DFT results

compound & space group & case & method & remark & result \\
\hline
HgMoO₄ & C2/c & biaxial ε∥ = +1.2%, (100) plane & r²SCAN & without LO-TO splitting & highest Γ-point phonon frequency 935 cm⁻¹ \\
BeZn₂STe₂ & P6₃mc & - & GGA-PBEsol & - & bulk elastic modulus 60 GPa \\
CdZn2SeS2 & Cc & - & HSE & - & calculated bandgap 2.44 eV \\
chalcopyrite AgGaTe₂ & - & biaxial ε∥ = +3%, (110) plane & r²SCAN & - & lowest q = 0 optical phonon frequency ν_opt (minus sign if imaginary) 31.83 cm⁻¹ \\
AgPbBrCl2 & Pm & - & HSE & - & calculated bandgap 3.58 eV \\
BaCu₃ & R-3m & in the BaPt₃ lattice & r²SCAN & doubtful & average Fermi velocity 5.810 10⁵ m/s \\
PdCu2Ag & P4/mmm & - & HSE & - & calculated bandgap 0.00 eV \\
Na4In2PSb & Amm2 & - & r²SCAN & - & DOS near EF (about ±0.2 eV) 0.495 states/eV per atom \\